compound  space group  system  method  remark  computed energy gap [eV]
diamond-cubic Ge  Fd-3m  (110) surface, 4.0 Å film, hydrogen-capped  PBE+D3(BJ)  doubtful  1.78
In5GaP3Sb3  Pm, monoclinic  -  r2SCAN+rVV10  -  0.00
MgHgZnTe3(11-20) surface  P3m1, trigonal  slab thickness = 4.5 Å  HSE06@PBE  -  2.79
TaCuAl2  Fmmm, orthorhombic  -  WC  -  0.00